Compound & Symmetry & Theory & B0 [GPa] & experiment \\
\hline
monoclinic B2 Ba1 O4 & C2/c & r²SCAN+rVV10 & 67 & B2 Ba1 O4 (β, R3): bulk modulus 60.6 GPa \\
tetragonal Ag1 Rh4 Zn5 & P4/m & r²SCAN & 174 & - \\